Compound; Symmetry; System; Functional; Result
tetragonal NaBaTeF; No. 129; -; a photodiode's simulation (drift-diffusion, with HSE06's gap and AMSET on r2SCAN's bands); "photodiode bandwidth 0.46 GHz; bandwidth-efficiency product 0.44 GHz; saturation current density 63.1 A/cm²; quantum efficiency at 355 nm 94 %"
monoclinic Ba2YAg5S6; No. 12; -; a photodiode's simulation (drift-diffusion, with HSE06's gap and AMSET on r2SCAN's bands); "photodiode bandwidth 1.70 GHz; bandwidth-efficiency product 1.70 GHz; saturation current density 149.7 A/cm²; quantum efficiency at 355 nm 100 %"
monoclinic Ge4SiSe6; No. 9; wavelength: 430, thickness: 500, diameter: 20, bias: 1.2, gap: HSE06, bands: hse06; a photodiode's simulation (drift-diffusion, with HSE06's gap and carriers and r2SCAN+rVV10's spectrum); "photodiode bandwidth 4.78 GHz; quantum efficiency at 430 nm 100 %; bandwidth-efficiency product 4.78 GHz; saturation current density 760.7 A/cm²"
orthorhombic Sr2Ga2S5; No. 61; wavelength: 213, thickness: 2000, diameter: 80, bias: 5, gap: HSE06, bands: semilocal; a photodiode's simulation (drift-diffusion, with HSE06's gap and AMSET on r2SCAN's bands); "photodiode bandwidth 0.67 GHz; quantum efficiency at 213 nm 100 %; bandwidth-efficiency product 0.67 GHz; saturation current density 54.4 A/cm²"